First-principles data

When Nb2N3 (niobium nitride) [R-3c, No. 167] is calculated with r2SCAN meta-GGA, the crystallographic density Dx is 6.54 g/cm^3, the cohesive energy of the solid is 6.49 eV/atom and the DOS at EF is 0.442 per eV per atom.
When BiSb3O6 [R-3m, No. 166] is calculated with r²SCAN+rVV10, the crystallographic density Dx is 6.53 g/cm^3, the E_compound − E_competing phases is 26 meV per atom and the cohesive energy of the solid is 4.22 eV/atom.
When BaAcTl2 intermetallic [P4/mmm, No. 123] is calculated with r2SCAN meta-GGA, the crystallographic density Dx is 8.75 g/cm^3, the E_compound − E_competing phases is 39 meV per atom, the cohesive energy of the solid is 2.91 eV/atom and the DOS at EF is 0.86 per eV per atom.
We ran r2SCAN meta-GGA on MnNiGe (manganese nickel germanide) [F-43m, No. 216] and found that its crystallographic density Dx is 7.12 g/cm^3, its cohesive energy of the solid is 4.17 eV/atom and its DOS at EF is 0.49 per eV per atom.
We ran r2SCAN meta-GGA on AcS3 (actinium sulfide) [P6_3/m, No. 176] (no spin) and found that its crystallographic density Dx is 3.37 g/cm^3, its cohesive energy of the solid is 4.27 eV/atom and its DOS at EF is 0.094 per eV per atom.
We ran r²SCAN+rVV10 on H5OGe2Br [P3m1, No. 156] and found that its crystallographic density Dx is 3.07 g/cm^3 and its cohesive energy of the solid is 3.05 eV/atom.
We ran r²SCAN+D4 on LiCuBrCl [R3m] and found that its crystallographic density Dx is 3.60 g/cm^3 and its E_compound − E_competing phases is 52 meV per atom.
We ran r2SCAN meta-GGA on ScPtGe [Pnma] and found that its crystallographic density Dx is 9.97 g/cm^3, its E_compound − E_competing phases is -90 meV per atom, its cohesive energy of the solid is 5.68 eV/atom and its DOS at EF is 0.37 per eV per atom.